| Compound | Symmetry | System | Method | Calculated widest gap near the Fermi level [eV] | Calculated gap between filled and empty levels [eV] | measured |
|---|---|---|---|---|---|---|
| Ge2N2O | #8 | neutral O vacancy defect (VO), supercell of 30 atoms | PBE0 | 4.382 | 4.382 | - |
| SiGe | #119 | - | GFN1-xTB (tight binding) | 0.300 | 0.300 | Si0.5Ge0.5 (alloy, amorphous): optical gap = 1.43 eV (film, hydrogenated a-Si,Ge:H, about 50 at.% Ge, magnetron sputtered, Tauc plot) |